Relaxed structures from a DFT study of Co(tmeda)Cl2 adsorbed on Co/Si-terminated CoSi(100) precovered with 6.4 Cl per nm²

They can include metastable forms and reference structures, such as a clean host or a free molecule. Learned potentials proposed many of the starting structures, and made any amorphous part.

A slab (C6Cl12Co65H16N2Si64, net moment 1.4 μB), relaxed in rev-vdW-DF2 with the first 64 atoms held:
165
Lattice="12.4992 0 0 0 12.4992 0 0 0 30" pbc="T T F"
Co 0 2.219 6
Co 6.25 2.219 6
Co 3.125 5.344 6
Co 9.374 5.344 6
Co 0 8.469 6
Co 6.25 8.469 6
Co 3.125 11.594 6
Co 9.374 11.594 6
Si 0.983 0 6.055
Si 7.232 0 6.055
Si 4.107 3.125 6.055
Si 10.357 3.125 6.055
Si 0.983 6.25 6.055
Si 7.232 6.25 6.055
Si 4.107 9.374 6.055
Si 10.357 9.374 6.055
Si 4.687 0.58 6.874
Si 10.937 0.58 6.874
Co 2.468 1.562 6.929
Co 8.718 1.562 6.929
Si 1.562 3.704 6.874
Si 7.812 3.704 6.874
Co 5.593 4.687 6.929
Co 11.842 4.687 6.929
Si 4.687 6.829 6.874
Si 10.937 6.829 6.874
Co 2.468 7.812 6.929
Co 8.718 7.812 6.929
Si 1.562 9.954 6.874
Si 7.812 9.954 6.874
Co 5.593 10.937 6.929
Co 11.842 10.937 6.929
Co 4.687 2.468 8.21
Co 10.937 2.468 8.21
Co 1.562 5.593 8.21
Co 7.812 5.593 8.21
Co 4.687 8.718 8.21
Co 10.937 8.718 8.21
Co 1.562 11.842 8.21
Co 7.812 11.842 8.21
Si 0.58 1.562 8.264
Si 6.829 1.562 8.264
Si 3.704 4.687 8.264
Si 9.954 4.687 8.264
Si 0.58 7.812 8.264
Si 6.829 7.812 8.264
Si 3.704 10.937 8.264
Si 9.954 10.937 8.264
Co 5.344 0 9.139
Co 11.594 0 9.139
Si 3.125 0.983 9.084
Si 9.374 0.983 9.084
Co 2.219 3.125 9.139
Co 8.469 3.125 9.139
Si 0 4.107 9.084
Si 6.25 4.107 9.084
Co 5.344 6.25 9.139
Co 11.594 6.25 9.139
Si 3.125 7.232 9.084
Si 9.374 7.232 9.084
Co 2.219 9.374 9.139
Co 8.469 9.374 9.139
Si 0 10.357 9.084
Si 6.25 10.357 9.084
Co 0.006 2.205 10.423
Co 6.278 2.207 10.414
Co 3.151 5.364 10.408
Co 9.399 5.356 10.413
Co 6.237 8.449 10.436
Co 12.496 8.474 10.441
Co 3.131 11.588 10.409
Co 9.389 11.595 10.426
Si 0.985 0.004 10.469
Si 7.234 0 10.465
Si 4.122 3.109 10.453
Si 10.365 3.107 10.483
Si 0.988 6.263 10.468
Si 7.24 6.25 10.467
Si 4.1 9.339 10.534
Si 10.357 9.362 10.548
Si 4.704 0.553 11.301
Si 10.956 0.574 11.332
Co 2.488 1.565 11.294
Co 8.739 1.556 11.338
Si 1.585 3.668 11.287
Si 7.831 3.661 11.298
Co 5.612 4.624 11.3
Co 11.864 4.628 11.305
Si 4.711 6.799 11.33
Si 10.961 6.815 11.322
Si 7.786 9.929 11.297
Si 1.532 9.958 11.31
Co 2.479 7.806 11.396
Co 8.739 7.793 11.367
Co 5.598 10.886 11.355
Co 11.843 10.927 11.431
Co 1.574 5.547 12.512
Co 7.819 5.544 12.524
Co 4.736 2.461 12.55
Co 10.993 2.493 12.646
Co 1.61 11.925 12.566
Co 7.816 11.862 12.556
Si 3.683 4.627 12.725
Si 9.942 4.683 12.711
Si 3.686 10.944 12.687
Si 6.841 1.54 12.835
Si 0.615 1.562 12.778
Si 0.585 7.747 12.788
Si 6.835 7.702 12.782
Co 4.622 8.633 12.761
Co 10.861 8.644 12.768
Si 9.922 10.912 12.751
Si 9.386 0.836 13.443
Co 5.356 6.08 13.395
Co 11.615 6.117 13.379
Co 8.359 9.284 13.419
Co 2.134 9.367 13.432
Co 5.355 12.409 13.446
Si 3.232 0.926 13.542
Co 2.255 2.99 13.519
Co 8.508 3.037 13.537
Si 0.134 4.006 13.529
Si 6.354 3.982 13.516
Co 11.597 0.006 13.556
Si 3.161 6.972 13.617
Si 6.362 10.382 13.646
Si 9.399 7.016 13.659
Si 0.157 10.473 13.708
Cl 5.001 9.249 14.987
Cl 11.33 9.298 15.021
Co 10.169 1.737 15.298
Cl 5.671 4.868 15.426
Cl 11.988 4.987 15.389
Cl 4.333 0.3 15.457
Cl 7.994 9.843 15.527
Cl 1.813 10.22 15.484
Cl 12.123 0.719 15.64
Cl 8.922 3.515 15.635
Cl 2.431 3.179 15.664
Cl 2.675 6.85 15.659
Cl 9.024 6.774 15.725
H 7.696 12.494 15.72
H 9.831 11.375 16.304
H 7.322 1.591 16.446
C 7.787 0.613 16.619
N 9.222 0.789 16.97
C 9.801 11.949 17.232
H 7.26 0.102 17.446
H 10.82 12.035 17.619
H 0.599 4.035 17.855
H 0.644 2.264 17.963
H 11.043 5.207 17.987
H 9.172 11.413 17.965
H 8.637 2.478 18.084
N 11.223 3.117 18.11
C 9.251 1.581 18.241
H 9.515 4.361 18.284
C 0.16 3.167 18.362
C 10.588 4.363 18.522
H 11.324 1.117 18.664
C 10.628 1.962 18.767
H 8.738 0.967 19.006
H 0.385 3.243 19.45
H 10.703 4.536 19.616
H 10.527 2.142 19.864

A slab (C6Cl12Co65H16N2Si64, net moment 3.6 μB), relaxed in rev-vdW-DF2 with the first 64 atoms held:
165
Lattice="12.4992 0 0 0 12.4992 0 0 0 30" pbc="T T F"
Co 0 2.219 6
Co 6.25 2.219 6
Co 3.125 5.344 6
Co 9.374 5.344 6
Co 0 8.469 6
Co 6.25 8.469 6
Co 3.125 11.594 6
Co 9.374 11.594 6
Si 0.983 0 6.055
Si 7.232 0 6.055
Si 4.107 3.125 6.055
Si 10.357 3.125 6.055
Si 0.983 6.25 6.055
Si 7.232 6.25 6.055
Si 4.107 9.374 6.055
Si 10.357 9.374 6.055
Si 4.687 0.58 6.874
Si 10.937 0.58 6.874
Co 2.468 1.562 6.929
Co 8.718 1.562 6.929
Si 1.562 3.704 6.874
Si 7.812 3.704 6.874
Co 5.593 4.687 6.929
Co 11.842 4.687 6.929
Si 4.687 6.829 6.874
Si 10.937 6.829 6.874
Co 2.468 7.812 6.929
Co 8.718 7.812 6.929
Si 1.562 9.954 6.874
Si 7.812 9.954 6.874
Co 5.593 10.937 6.929
Co 11.842 10.937 6.929
Co 4.687 2.468 8.21
Co 10.937 2.468 8.21
Co 1.562 5.593 8.21
Co 7.812 5.593 8.21
Co 4.687 8.718 8.21
Co 10.937 8.718 8.21
Co 1.562 11.842 8.21
Co 7.812 11.842 8.21
Si 0.58 1.562 8.264
Si 6.829 1.562 8.264
Si 3.704 4.687 8.264
Si 9.954 4.687 8.264
Si 0.58 7.812 8.264
Si 6.829 7.812 8.264
Si 3.704 10.937 8.264
Si 9.954 10.937 8.264
Co 5.344 0 9.139
Co 11.594 0 9.139
Si 3.125 0.983 9.084
Si 9.374 0.983 9.084
Co 2.219 3.125 9.139
Co 8.469 3.125 9.139
Si 0 4.107 9.084
Si 6.25 4.107 9.084
Co 5.344 6.25 9.139
Co 11.594 6.25 9.139
Si 3.125 7.232 9.084
Si 9.374 7.232 9.084
Co 2.219 9.374 9.139
Co 8.469 9.374 9.139
Si 0 10.357 9.084
Si 6.25 10.357 9.084
Co 0.007 2.212 10.41
Co 6.274 2.236 10.433
Co 9.389 5.337 10.412
Co 3.141 5.353 10.422
Co 0.022 8.473 10.423
Co 6.241 8.452 10.432
Co 3.148 11.585 10.417
Co 9.401 11.616 10.411
Si 0.994 0.001 10.46
Si 7.236 0.008 10.484
Si 4.115 3.118 10.499
Si 10.358 3.102 10.498
Si 7.233 6.235 10.466
Si 0.987 6.257 10.463
Si 4.107 9.35 10.532
Si 10.365 9.376 10.47
Si 4.706 0.552 11.325
Si 10.944 0.56 11.343
Co 2.499 1.526 11.313
Si 1.56 3.656 11.304
Si 7.84 3.682 11.312
Co 11.826 4.667 11.31
Si 4.67 6.828 11.349
Si 10.971 6.801 11.306
Co 8.765 7.771 11.296
Si 1.589 9.922 11.314
Si 7.842 9.935 11.287
Co 11.835 10.938 11.309
Co 8.741 1.551 11.382
Co 5.582 4.689 11.403
Co 2.488 7.784 11.367
Co 5.621 10.871 11.351
Co 1.527 5.558 12.524
Co 1.598 11.85 12.537
Co 7.878 11.851 12.543
Co 10.973 2.449 12.628
Co 4.724 2.476 12.61
Co 7.834 5.599 12.557
Co 10.954 8.71 12.57
Si 0.599 1.509 12.749
Si 6.879 7.766 12.67
Co 4.727 8.713 12.743
Si 6.848 1.527 12.831
Si 3.659 4.675 12.787
Si 9.96 4.651 12.784
Si 0.566 7.745 12.815
Si 3.686 10.946 12.767
Si 9.97 10.923 12.833
Co 2.22 3 13.423
Co 8.471 9.278 13.404
Si 0.068 10.261 13.384
Co 5.372 12.404 13.408
Co 8.5 3.062 13.508
Si 0.054 4.007 13.535
Si 6.367 3.995 13.514
Co 11.579 6.103 13.524
Co 5.313 6.258 13.542
Si 9.467 7.119 13.503
Co 2.169 9.306 13.51
Co 11.665 12.368 13.522
Si 6.461 10.334 13.554
Si 3.254 0.913 13.658
Si 9.473 0.882 13.697
Si 2.986 7.049 13.687
Cl 5.294 8.012 14.997
Cl 1.095 3.392 15.414
Cl 5.549 4.662 15.404
Cl 8.673 7.984 15.378
Cl 5.747 11.259 15.449
Cl 8.816 3.693 15.565
Cl 12.107 0.201 15.695
Cl 8.825 0.339 15.662
Cl 11.55 6.199 15.696
Cl 2.528 6.493 15.691
Cl 2.498 9.814 15.712
Cl 2.944 0.63 15.81
H 11.231 9.148 15.984
H 10.499 10.659 16.623
Co 1.08 11.274 16.644
C 10.992 9.716 16.893
H 0.512 8.108 17.054
H 10.309 9.1 17.505
N 12.24 9.987 17.637
H 1.599 1.592 17.892
C 0.377 8.69 17.972
H 3.532 0.163 18.276
H 12.491 1.062 18.43
H 1.363 8.838 18.429
C 1.066 0.997 18.642
H 11.302 11.618 18.559
N 1.517 12.084 18.57
H 12.227 8.121 18.663
H 3.307 10.973 18.795
C 11.935 10.768 18.859
C 2.951 12.004 18.93
C 0.718 11.252 19.513
H 11.352 10.153 19.573
H 1.265 1.404 19.65
H 1.334 10.394 19.813
H 3.101 12.311 19.981
H 0.492 11.827 20.429

A slab (C6Cl12Co65H16N2Si64, net moment 0.3 μB), relaxed in rev-vdW-DF2 with the first 64 atoms held:
165
Lattice="12.4992 0 0 0 12.4992 0 0 0 30" pbc="T T F"
Co 0 2.219 6
Co 6.25 2.219 6
Co 3.125 5.344 6
Co 9.374 5.344 6
Co 0 8.469 6
Co 6.25 8.469 6
Co 3.125 11.594 6
Co 9.374 11.594 6
Si 0.983 0 6.055
Si 7.232 0 6.055
Si 4.107 3.125 6.055
Si 10.357 3.125 6.055
Si 0.983 6.25 6.055
Si 7.232 6.25 6.055
Si 4.107 9.374 6.055
Si 10.357 9.374 6.055
Si 4.687 0.58 6.874
Si 10.937 0.58 6.874
Co 2.468 1.562 6.929
Co 8.718 1.562 6.929
Si 1.562 3.704 6.874
Si 7.812 3.704 6.874
Co 5.593 4.687 6.929
Co 11.842 4.687 6.929
Si 4.687 6.829 6.874
Si 10.937 6.829 6.874
Co 2.468 7.812 6.929
Co 8.718 7.812 6.929
Si 1.562 9.954 6.874
Si 7.812 9.954 6.874
Co 5.593 10.937 6.929
Co 11.842 10.937 6.929
Co 4.687 2.468 8.21
Co 10.937 2.468 8.21
Co 1.562 5.593 8.21
Co 7.812 5.593 8.21
Co 4.687 8.718 8.21
Co 10.937 8.718 8.21
Co 1.562 11.842 8.21
Co 7.812 11.842 8.21
Si 0.58 1.562 8.264
Si 6.829 1.562 8.264
Si 3.704 4.687 8.264
Si 9.954 4.687 8.264
Si 0.58 7.812 8.264
Si 6.829 7.812 8.264
Si 3.704 10.937 8.264
Si 9.954 10.937 8.264
Co 5.344 0 9.139
Co 11.594 0 9.139
Si 3.125 0.983 9.084
Si 9.374 0.983 9.084
Co 2.219 3.125 9.139
Co 8.469 3.125 9.139
Si 0 4.107 9.084
Si 6.25 4.107 9.084
Co 5.344 6.25 9.139
Co 11.594 6.25 9.139
Si 3.125 7.232 9.084
Si 9.374 7.232 9.084
Co 2.219 9.374 9.139
Co 8.469 9.374 9.139
Si 0 10.357 9.084
Si 6.25 10.357 9.084
Co 0.001 2.204 10.412
Co 6.284 2.232 10.431
Co 9.382 5.33 10.413
Co 3.146 5.361 10.418
Co 0.028 8.475 10.416
Co 6.258 8.467 10.428
Co 3.141 11.586 10.436
Co 9.398 11.611 10.418
Si 7.24 0.011 10.492
Si 4.122 3.135 10.468
Si 10.355 3.099 10.497
Si 7.229 6.238 10.472
Si 0.989 6.264 10.463
Si 4.111 9.37 10.506
Si 10.364 9.375 10.469
Si 0.987 12.482 10.487
Si 4.709 0.552 11.335
Si 10.944 0.552 11.343
Co 2.485 1.536 11.286
Si 1.556 3.679 11.278
Si 7.839 3.681 11.313
Co 11.832 4.661 11.302
Si 4.674 6.829 11.342
Si 10.965 6.782 11.299
Co 8.75 7.762 11.3
Si 1.583 9.944 11.33
Si 7.855 9.945 11.28
Co 11.852 10.928 11.338
Co 8.741 1.545 11.393
Co 5.585 4.696 11.405
Co 2.465 7.808 11.381
Co 5.603 10.93 11.388
Co 4.712 2.452 12.54
Co 1.542 5.565 12.526
Co 10.945 8.669 12.543
Co 10.962 2.444 12.633
Co 7.825 5.596 12.569
Co 4.684 8.734 12.627
Co 1.63 11.869 12.649
Co 7.845 11.852 12.571
Si 0.59 1.561 12.712
Si 6.843 7.771 12.72
Si 6.841 1.529 12.843
Si 9.958 4.647 12.774
Si 3.668 4.69 12.773
Si 0.567 7.717 12.815
Si 3.725 10.945 12.782
Si 9.958 10.945 12.838
Co 2.218 3.029 13.393
Co 8.502 9.263 13.359
Si 12.481 10.155 13.395
Si 3.136 0.969 13.531
Co 8.5 3.066 13.503
Si 0.071 4.005 13.546
Si 6.358 3.988 13.522
Co 11.577 6.072 13.529
Co 5.323 6.25 13.547
Si 9.459 7.105 13.511
Co 2.2 9.342 13.547
Si 6.44 10.207 13.497
Co 11.692 12.41 13.541
Si 9.471 0.877 13.704
Si 3.057 7.085 13.678
Co 5.33 12.441 13.658
Co 0.89 11.071 15.137
Cl 5.517 7.684 15.221
Cl 1.226 3.418 15.419
Cl 5.445 4.38 15.414
Cl 8.756 8.001 15.379
Cl 4.04 0.847 15.517
Cl 8.777 3.733 15.544
Cl 6.04 10.937 15.484
Cl 12.355 0.444 15.576
H 10.862 9.535 15.645
Cl 2.787 10.061 15.563
Cl 8.894 0.415 15.7
Cl 11.456 5.988 15.693
Cl 2.495 6.572 15.656
H 0.219 8.218 16.152
H 10.609 11.14 16.401
C 11.015 10.135 16.548
N 12.465 10.193 16.855
C 0.405 8.795 17.063
H 1.47 8.739 17.297
H 10.479 9.643 17.381
H 12.317 8.343 17.883
H 2.619 1.645 17.959
H 12.146 11.949 17.976
H 4.395 0.101 18.13
H 0.93 1.131 18.093
C 0.094 10.959 18.138
N 2.359 12.069 18.144
H 4.073 10.849 18.217
C 1.947 0.933 18.456
C 3.736 11.837 18.564
H 1.993 10.102 18.711
C 1.482 11.075 18.75
H 11.951 10.434 18.87
H 1.971 1.132 19.552
H 3.845 11.878 19.672
H 1.334 11.297 19.835

A slab (C6Cl12Co65H16N2Si64, net moment 2.8 μB), relaxed in rev-vdW-DF2 with the first 64 atoms held:
165
Lattice="12.4992 0 0 0 12.4992 0 0 0 30" pbc="T T F"
Co 0 2.219 6
Co 6.25 2.219 6
Co 3.125 5.344 6
Co 9.374 5.344 6
Co 0 8.469 6
Co 6.25 8.469 6
Co 3.125 11.594 6
Co 9.374 11.594 6
Si 0.983 0 6.055
Si 7.232 0 6.055
Si 4.107 3.125 6.055
Si 10.357 3.125 6.055
Si 0.983 6.25 6.055
Si 7.232 6.25 6.055
Si 4.107 9.374 6.055
Si 10.357 9.374 6.055
Si 4.687 0.58 6.874
Si 10.937 0.58 6.874
Co 2.468 1.562 6.929
Co 8.718 1.562 6.929
Si 1.562 3.704 6.874
Si 7.812 3.704 6.874
Co 5.593 4.687 6.929
Co 11.842 4.687 6.929
Si 4.687 6.829 6.874
Si 10.937 6.829 6.874
Co 2.468 7.812 6.929
Co 8.718 7.812 6.929
Si 1.562 9.954 6.874
Si 7.812 9.954 6.874
Co 5.593 10.937 6.929
Co 11.842 10.937 6.929
Co 4.687 2.468 8.21
Co 10.937 2.468 8.21
Co 1.562 5.593 8.21
Co 7.812 5.593 8.21
Co 4.687 8.718 8.21
Co 10.937 8.718 8.21
Co 1.562 11.842 8.21
Co 7.812 11.842 8.21
Si 0.58 1.562 8.264
Si 6.829 1.562 8.264
Si 3.704 4.687 8.264
Si 9.954 4.687 8.264
Si 0.58 7.812 8.264
Si 6.829 7.812 8.264
Si 3.704 10.937 8.264
Si 9.954 10.937 8.264
Co 5.344 0 9.139
Co 11.594 0 9.139
Si 3.125 0.983 9.084
Si 9.374 0.983 9.084
Co 2.219 3.125 9.139
Co 8.469 3.125 9.139
Si 0 4.107 9.084
Si 6.25 4.107 9.084
Co 5.344 6.25 9.139
Co 11.594 6.25 9.139
Si 3.125 7.232 9.084
Si 9.374 7.232 9.084
Co 2.219 9.374 9.139
Co 8.469 9.374 9.139
Si 0 10.357 9.084
Si 6.25 10.357 9.084
Co 0.009 2.215 10.41
Co 6.272 2.237 10.426
Co 9.377 5.341 10.416
Co 3.149 5.356 10.425
Co 0.026 8.473 10.421
Co 6.265 8.459 10.425
Co 3.148 11.594 10.408
Co 9.402 11.611 10.415
Si 0.992 0.005 10.458
Si 7.238 0.005 10.486
Si 4.114 3.126 10.499
Si 10.352 3.1 10.497
Si 7.228 6.233 10.5
Si 0.992 6.253 10.475
Si 4.114 9.353 10.484
Si 10.365 9.37 10.474
Si 4.704 0.559 11.312
Si 10.951 0.551 11.343
Co 2.484 1.534 11.311
Si 1.566 3.669 11.315
Si 7.823 3.68 11.341
Co 11.84 4.654 11.295
Si 4.693 6.803 11.343
Si 10.951 6.801 11.307
Co 8.73 7.794 11.312
Si 1.594 9.929 11.305
Si 7.848 9.921 11.305
Co 5.612 10.888 11.314
Co 11.838 10.93 11.31
Co 8.738 1.534 11.394
Co 5.611 4.663 11.4
Co 2.482 7.792 11.374
Co 1.58 5.577 12.543
Co 7.847 11.801 12.54
Co 1.601 11.854 12.533
Co 10.982 2.441 12.616
Co 4.704 2.456 12.587
Co 7.841 5.596 12.617
Co 4.71 8.724 12.598
Co 10.97 8.703 12.571
Si 3.7 10.949 12.743
Si 0.6 1.511 12.763
Si 6.836 1.557 12.817
Si 3.708 4.673 12.825
Si 9.967 4.655 12.754
Si 0.61 7.751 12.84
Si 6.84 7.792 12.782
Si 9.96 10.896 12.835
Co 2.219 3.012 13.432
Co 11.621 6.111 13.438
Si 0.086 10.251 13.382
Co 5.373 12.41 13.397
Co 8.532 3.055 13.496
Si 0.07 4.032 13.539
Co 5.398 6.188 13.501
Si 9.475 7.127 13.545
Co 8.489 9.206 13.524
Co 2.229 9.327 13.5
Si 6.364 10.251 13.515
Co 11.668 12.353 13.526
Si 3.24 0.901 13.636
Si 9.477 0.855 13.679
Si 6.336 3.996 13.704
Si 3.185 7.136 13.687
Cl 1.095 3.426 15.442
Cl 10.666 6.567 15.448
Cl 5.667 11.164 15.384
Cl 8.973 3.665 15.528
Cl 5.835 6.89 15.502
Cl 8.774 0.332 15.614
Cl 5.587 3.47 15.622
Cl 2.519 6.552 15.634
Cl 12.114 0.174 15.717
Cl 8.354 9.2 15.684
Cl 2.545 9.831 15.685
Cl 2.925 0.638 15.785
H 11.168 9.352 16.091
Co 1.15 11.291 16.663
H 0.512 8.126 16.908
H 10.561 10.789 16.957
C 11.046 9.814 17.078
H 10.405 9.152 17.687
N 12.372 9.972 17.712
C 0.465 8.624 17.883
H 1.751 1.546 18.003
H 3.73 0.178 18.169
H 1.488 8.682 18.274
H 0.188 0.942 18.594
H 12.337 8.024 18.567
H 3.599 10.951 18.591
N 1.761 12.006 18.576
C 1.274 0.897 18.747
C 3.222 11.957 18.819
H 11.564 11.529 18.855
C 12.222 10.661 19.015
C 1.076 11.102 19.542
H 11.724 9.998 19.749
H 1.723 10.227 19.697
H 1.515 1.26 19.764
H 3.441 12.204 19.874
H 0.967 11.605 20.52

A slab (C6Cl12Co65H16N2Si64, net moment 1.6 μB), relaxed in rev-vdW-DF2 with the first 64 atoms held:
165
Lattice="12.4992 0 0 0 12.4992 0 0 0 30" pbc="T T F"
Co 0 2.219 6
Co 6.25 2.219 6
Co 3.125 5.344 6
Co 9.374 5.344 6
Co 0 8.469 6
Co 6.25 8.469 6
Co 3.125 11.594 6
Co 9.374 11.594 6
Si 0.983 0 6.055
Si 7.232 0 6.055
Si 4.107 3.125 6.055
Si 10.357 3.125 6.055
Si 0.983 6.25 6.055
Si 7.232 6.25 6.055
Si 4.107 9.374 6.055
Si 10.357 9.374 6.055
Si 4.687 0.58 6.874
Si 10.937 0.58 6.874
Co 2.468 1.562 6.929
Co 8.718 1.562 6.929
Si 1.562 3.704 6.874
Si 7.812 3.704 6.874
Co 5.593 4.687 6.929
Co 11.842 4.687 6.929
Si 4.687 6.829 6.874
Si 10.937 6.829 6.874
Co 2.468 7.812 6.929
Co 8.718 7.812 6.929
Si 1.562 9.954 6.874
Si 7.812 9.954 6.874
Co 5.593 10.937 6.929
Co 11.842 10.937 6.929
Co 4.687 2.468 8.21
Co 10.937 2.468 8.21
Co 1.562 5.593 8.21
Co 7.812 5.593 8.21
Co 4.687 8.718 8.21
Co 10.937 8.718 8.21
Co 1.562 11.842 8.21
Co 7.812 11.842 8.21
Si 0.58 1.562 8.264
Si 6.829 1.562 8.264
Si 3.704 4.687 8.264
Si 9.954 4.687 8.264
Si 0.58 7.812 8.264
Si 6.829 7.812 8.264
Si 3.704 10.937 8.264
Si 9.954 10.937 8.264
Co 5.344 0 9.139
Co 11.594 0 9.139
Si 3.125 0.983 9.084
Si 9.374 0.983 9.084
Co 2.219 3.125 9.139
Co 8.469 3.125 9.139
Si 0 4.107 9.084
Si 6.25 4.107 9.084
Co 5.344 6.25 9.139
Co 11.594 6.25 9.139
Si 3.125 7.232 9.084
Si 9.374 7.232 9.084
Co 2.219 9.374 9.139
Co 8.469 9.374 9.139
Si 0 10.357 9.084
Si 6.25 10.357 9.084
Co 0.023 2.214 10.413
Co 6.272 2.214 10.413
Co 3.144 5.357 10.411
Co 9.392 5.357 10.41
Co 0.012 8.476 10.423
Co 6.26 8.477 10.426
Co 3.144 11.589 10.419
Co 9.395 11.59 10.419
Si 4.114 3.121 10.468
Si 10.364 3.12 10.469
Si 0.985 6.251 10.483
Si 7.233 6.253 10.484
Si 4.111 9.358 10.518
Si 10.359 9.358 10.514
Si 0.992 12.483 10.474
Si 7.241 12.483 10.473
Si 4.704 0.551 11.319
Si 10.956 0.552 11.32
Co 2.489 1.517 11.318
Co 8.741 1.517 11.319
Si 1.586 3.678 11.301
Si 7.836 3.677 11.301
Co 5.603 4.645 11.325
Co 11.854 4.645 11.325
Si 4.695 6.812 11.346
Si 10.943 6.809 11.342
Co 2.498 7.784 11.342
Co 8.744 7.784 11.347
Si 1.575 9.926 11.326
Si 7.823 9.927 11.327
Co 5.593 10.929 11.342
Co 11.843 10.93 11.336
Co 4.715 2.474 12.548
Co 10.965 2.473 12.551
Co 1.589 5.594 12.555
Co 7.837 5.591 12.552
Co 1.609 11.852 12.575
Co 7.859 11.855 12.571
Si 6.815 1.53 12.749
Co 4.73 8.738 12.666
Co 10.976 8.735 12.652
Si 0.564 1.527 12.754
Si 3.68 4.686 12.771
Si 9.929 4.686 12.769
Si 0.589 7.747 12.775
Si 6.842 7.752 12.788
Si 3.72 10.895 12.861
Si 9.972 10.899 12.855
Co 2.219 3.032 13.413
Co 8.469 3.032 13.416
Co 5.364 6.15 13.429
Co 11.614 6.149 13.426
Co 2.228 9.261 13.446
Co 8.484 9.27 13.445
Si 3.234 0.907 13.525
Si 9.49 0.903 13.534
Si 0.136 4.006 13.53
Si 6.386 4.006 13.531
Si 0.078 10.293 13.526
Si 6.342 10.3 13.54
Co 5.365 12.393 13.541
Co 11.62 12.386 13.549
Si 3.258 7.154 13.741
Si 9.509 7.155 13.738
Cl 8.793 1.832 15.416
Cl 2.536 1.855 15.427
Cl 5.653 4.833 15.434
Cl 11.906 4.835 15.43
Cl 1.076 9.621 15.424
Cl 7.417 9.716 15.449
Cl 11.827 0.149 15.7
Cl 5.598 0.249 15.677
Cl 2.784 6.733 15.787
Cl 8.996 6.717 15.753
H 4.414 10.335 16.604
H 2.308 11.732 16.921
H 3.112 9.375 17.349
C 3.777 10.238 17.5
H 5.628 8.345 17.754
H 6.381 10.693 17.773
C 2.994 11.499 17.753
H 3.667 12.359 17.873
H 0.379 11.13 17.98
H 1.182 9.574 18.37
H 4.181 7.881 18.706
C 5.06 8.538 18.681
N 4.619 9.957 18.705
C 0.955 10.58 18.743
C 5.823 10.839 18.71
H 1.284 0.725 18.848
H 5.527 11.892 18.783
N 2.218 11.323 19.024
C 1.872 0.154 19.588
H 5.69 8.344 19.555
H 6.44 10.585 19.575
H 0.384 10.489 19.67
H 2.792 0.703 19.824
Co 3.433 10.327 20.28
H 1.287 0.013 20.503
Cl 1.896 9.983 21.711
Cl 5.005 10.06 21.69
